Formula & Symmetry & Method & Enthalpy of formation [eV atom⁻¹] \\
\hline
Al$_{2}$CdS$_{4}$ & I$\bar{4}$2m & HSEsol & -1.09 \\
Cr$_{2}$Ba$_{2}$N$_{5}$ & R$\bar{3}$m & DFT (r2SCAN) & -0.87 \\
Ru$_{2}$YAs$_{2}$ & I4/mmm & DFT (r2SCAN) & -0.79 \\
VAgF$_{7}$ & Cmcm & r2SCAN+U & -2.20 \\
NaCuBe2As2 & P4/nmm & HSEsol & -0.24 \\
KFeF5 & P4/mmm & r2SCAN+U & -2.50 \\
NbCsF$_{6}$ & R$\bar{3}$m & DFT (PBE) & -3.20 \\
Ti$_{2}$BeO$_{4}$ & Fd$\bar{3}$m & DFT (PBE) & -2.77 \\
FeCu$_{3}$K$_{3}$F$_{12}$ & R$\bar{3}$ & DFT (r2SCAN) & -2.42 \\
Gd4W4Os11 & R-3m & DFT (r2SCAN) & -0.05 \\
Pt$_{3}$Cs$_{2}$S$_{4}$ & Fmmm & DFT (PBE) & -0.77 \\
Zn$_{4}$ON$_{2}$ & R3m & r2SCAN+rVV10 & -0.50 \\
In$_{8}$PtZr$_{2}$ & P4/mmm & DFT (r2SCAN) & -0.34 \\
Tl$_{5}$Ce$_{3}$ & Cmcm & DFT (r2SCAN) & -0.45 \\
CrAg$_{2}$F$_{6}$ & C2/m & r2SCAN+U & -2.05 \\
α-V$_{2}$CoO$_{6}$ & - & r2SCAN+U+rVV10 & -2.11 \\